lead tin selenide (PbSnSe2) in P-1, #2, P on the Se site (next to 2 Pb and 4 Sn), 1/12 substitution by r²SCAN (remark: doubtful: it includes the strain energy of another functional's geometry) => substitution energy E_sub 1.16 eV
zirconium orthogermanate (ZrGeO4) in I41/amd, #141 by r²SCAN => G_H 90.42 GPa, VRH-averaged elastic modulus E 237.5 GPa, elastic modulus C11 372.6 GPa, elastic modulus C12 82.62 GPa, elastic modulus C13 145.4 GPa, elastic modulus C33 440.9 GPa
theta-aluminum(III) oxide, (100) surface plane, 22.9 Å thick film by r²SCAN => average nearest-neighbor distance ⟨d_NN⟩ 1.783 Å, slab thickness between the outermost nuclei 21.04 Å, shortest interatomic distance 1.744 Å
Ti-Mo compound TiMo2 in I4/mmm, #139, (110) surface plane, 11.0 Å thick film by DFT-LDA => near-Fermi-level density of states (DOS, window half-width ≈ 0.2 eV) 0.951 states/eV per atom
Ca-Zn-Ga-Al compound Ca2Zn3Ga4Al in P-4m2, #115, neutral Zn-site vacancy (8-fold site), 30-site supercell by HSE => near-Fermi-level density of states (DOS, window half-width ≈ 0.4 eV) 0.277 states/eV per atom
titanium cobalt nickel silicide (TiCoNi2Si2) in P21/m, #11, (001) surface plane, 13.9 Å thick film by r²SCAN => γ_surf 2.71 J m-2
indium copper oxide (InCu3O2) in Pccm, #49, neutral O-site vacancy, 24-site supercell by GGA-PBEsol => near-Fermi-level density of states (DOS, window half-width ≈ 0.4 eV) 0.194 states/eV per atom
Co5Ni3Cu2 in Pm, neutral Ni-on-Cu antisite (next to 8 Co, 2 Cu and 2 Ni), 40-atom cell by r²SCAN => mean outward displacement of first-shell atoms from the defect site -0.013 Å, max. displacement of host atoms 0.024 Å
magnesium platinum gallium silicide (Mg4Pt2GaSi) in P-6m2, #187, (11-20) surface plane, 4.3 Å thick film by r²SCAN+SOC => workfunction 3.93 eV
zinc selenogallate (ZnGa2Se4) in P-42m, #111, Ge on the Ga site, 1/8 substitution by SCAN+rVV10 => theoretical width of the largest electronic gap close to E_F 0.710 eV, theoretical energy separation between the highest filled and lowest empty states 0.000 eV [experimental value: undoped ZnGa2Se4 (phase not stated): band gap 2.2 eV (298 K, approximate value)]
NiAs-type niobium(II) sulfide in P63/mmc, #194, W on the Nb site, 1/24 substitution by r²SCAN => a-axis lattice constant 3.293 Å, length of lattice vector c 6.621 Å, ⟨d⟩ from the doped site to its 6 NNs 2.497 Å, ΔV_atom/V_atom -0.389 %
Mo-Cr compound Mo6Cr7 in R-3m, #166, (10-11) surface plane, 8.2 Å thick film by HISS (remark: doubtful: it includes the strain energy of another functional's geometry) => γ_surf 3.26 J m-2
vanadium tin oxide (VSnO4) in I41md, #109, (110) surface plane, 13.9 Å thick film by HSE => max. atomic spin moment m_s 0.935 μB
silver arsenide (AgAs2) in P21/c, #14, (001) surface plane, 11.5 Å thick film by GGA-PBEsol (remark: doubtful) => workfunction 4.96 eV
chromium nickel fluoride (CrNiF6) in R-3, #148, Cl on the F site, 1/24 substitution by r²SCAN+rVV10 => substitution energy E_sub 2.63 eV
Cu2MgZnP4O14 in C2, #5 by HSE => mean atomic volume 10.9 Å^3/atom